Simulation summary

(11-20)-oriented Ir3Co surface (P-6m2), film thickness 4.0 Å | GGA-PBEsol | theoretical band gap 0.00 eV
(010)-oriented RuAgO4 surface (P-1), film thickness 9.6 Å | HSE (remark: doubtful: it includes the strain energy of another functional's geometry) | surface energy 0.18 J/m2
ordered ScP0.5As0.5 (R-3m), selenium dopant on a phosphorus site, 1 in every 13 substituted | optPBE-vdW (remark: doubtful: it includes the strain energy of another functional's geometry) | substitution energy -0.83 eV
Ca2CoSi2O7 (P-421m) | r²SCAN | theoretical widest gap near the Fermi level 2.316 eV | theoretical gap between filled and empty levels 2.316 eV
Fe7Al (I4/mmm) | PBEsol+DMFT | largest lasting moment of a d shell in the paramagnet 2.208 μB | largest instantaneous moment of a d shell 2.537 μB
AgAlTe2 (I-42d), V substituting for Ag, 1 in 8 | r2SCAN0 | theoretical widest gap near the Fermi level 1.792 eV | theoretical gap between filled and empty levels 1.792 eV | net spin moment of the cell 4 μB | largest spin moment on one atom 3.240 μB; vs expt.: undoped AgAlTe2 (I-42d): band gap 2.27 eV
In3NP2 (Imm2), S substituting for P, 1 in 10 | MACE-MPA-0+D3(BJ) (machine-learned potential) | substitution energy -0.73 eV
ordered In0.625Ga0.375Te0.25Se0.75 (P1), bismuth dopant on a selenium site (site 3 of 6), 1 in every 12 substituted | r2SCAN+D3(BJ) (remark: doubtful) | net spin moment of the cell 0.333 μB | largest spin moment on one atom 0.086 μB
NbSe2Br2 (C2/m), P substituting for Se (site 1 of 2), 1 in 20 | rVV10 | substitution energy 0.54 eV
Bi3InTe6 (Cmc21) | SCAN+rVV10 (remark: doubtful: the gap is so narrow that the bands may be inverted) | hole mass (harmonic mean over directions) 0.319 m_e
(010)-oriented Ba2HgO2Br2 surface (C2/m), film thickness 6.4 Å | mBEEF | theoretical band gap 3.47 eV
Cs3GeF7 (P4/mbm), gallium dopant on a germanium site, 1 in every 4 substituted | HSE | theoretical widest gap near the Fermi level 7.232 eV | theoretical gap between filled and empty levels 0.000 eV | net spin moment of the cell 1 μB | largest spin moment on one atom 0.239 μB
MgCdSeTe (R3m), (11-20) surface, 8.8 Å film | GGA-PBEsol | surface energy 0.33 J/m2
Zr2RuPt3Si4 (P-4m2), neutral platinum-site vacancy (5-fold site), 30-site supercell | r2SCAN+D3(BJ)-ATM | density of states within about 0.4 eV of the Fermi level 0.307 states/eV per atom
(100)-oriented Sr2CdO3 surface (Immm), film thickness 10.6 Å | OFR2 (remark: doubtful: it includes the strain energy of another functional's geometry) | surface energy 1.32 J/m2
Ti2In5, (100) film, about 10 Å thick, with Cd for the outermost In | HSE | theoretical band gap 0.00 eV
Zr5Ge4 (P63/mcm), tantalum dopant on a zirconium site (7-fold site), 1 in every 20 substituted | r²SCAN | lattice constant a 8.302 Å | lattice constant c 5.698 Å | mean distance from the doped site to its 7 nearest neighbours 2.803 Å | change in volume per atom -0.924 %
CsCuZrSe3 (Cmcm), neutral Zr vacancy, 36-atom cell | vdW-DF-cx (remark: doubtful: the moment doesn't fit the electron count, so bands are partly filled on this k-mesh) | net spin moment of the cell 0.663 μB | largest spin moment on one atom 0.057 μB
Nb2Ni2GeSi (Pmc21), (010) surface, 21.3 Å film | r2SCAN+rVV10 | density of states within about 0.2 eV of the Fermi level 0.697 states/eV per atom
NaGdS2 (R-3m), neutral Na vacancy, 28-atom cell, from the pure elements | PET-OMat-S (machine-learned potential) | formation energy 2.89 eV
Pb6S2TeSe3 (Cm) | r²SCAN (remark: doubtful) | mean electron effective mass 0.16 m_e
Bi2In3SbTe9 (Cm) | DFT-LDA | density of states within about 0.4 eV of the Fermi level 0.290 states/eV per atom
Bi2Ge3O9 (P63/m), rhenium dopant on a bismuth site, 1 in every 4 substituted | r2SCAN+rVV10 | net spin moment of the cell 2 μB | largest spin moment on one atom 1.171 μB
stannite Cu2CdGeSe4 (I-42m), Zn substituting for Cu, 1 in 8 | PET-OMAD-S (machine-learned potential) | substitution energy -0.40 eV